{"formula": "ScPd5Si", "sg": "P4/mmm", "xc": "HISS", "DOS within ~0.2 eV of EF [states/eV per atom]": 0.139}
{"formula": "Ga2BN2P", "sg": "Imm2", "case": "under uniaxial strain of +2% in the [001] direction", "xc": "PBEsol", "remark": "without LO-TO splitting", "maximum zone-center phonon frequency (no LO-TO splitting) [cm-1]": 819}
{"formula": "HfTi2Sn", "sg": "Pmmm", "xc": "LDA", "E_f [eV atom⁻¹]": -0.28}
{"formula": "Cs2MgSnTe4", "sg": "I-42m", "xc": "evGW@r2SCAN", "computed band gap Eg [eV]": 2.84}
{"formula": "Ti2WNi", "sg": "Fm-3m", "case": "under uniaxial strain of +1% in the [001] direction", "xc": "PBEsol", "DOS within ~0.2 eV of EF [states/eV per atom]": 0.493, "average band velocity magnitude at EF [10⁵ m/s]": 3.083, "strain energy per atom [meV/atom]": 0.977, "uniaxial stress (tension positive) [GPa]": 2.157}
{"formula": "Ca3SnF2", "sg": "Cmcm", "case": "+0.8% (001) biaxial strain", "xc": "HSE06", "computed band gap Eg [eV]": 1.52}
{"formula": "3C-SiC", "sg": "F-43m", "case": "(111) in-plane biaxial strain of +4.5%, no out-of-plane cell relaxation", "expt.": "unstrained SiC (cubic, F-43m): smallest direct gap 6.0 eV (300 K)", "xc": "HISS", "computed Eg (direct) [eV]": 5.987}
{"formula": "Zr6CN5", "sg": "P-31m", "case": "lattice fixed to that of Nb6CN5", "xc": "PBEsol", "DOS within ~0.4 eV of EF [states/eV per atom]": 0.280}